1. clean Cu(111) surface, isopropoxodimethylaluminium adsorbed on a full inhibitor layer of acetic acid (bound by AcOH → C2H3O2* + ½ H2; 6.7 per nm²), 1.48 nm² cell: r²SCAN+rVV10 (remark: the inhibitors move aside, over an unknown barrier) shortest distance from the molecule's C to the surface's Cu 2.11 Å, shortest distance from the molecule's Al to an inhibitor's O 1.79 Å, height of the precursor's Al above the undisturbed layer's top heavy atom 0.0 Å, net Bader charge of the adsorbed molecule 0.39 e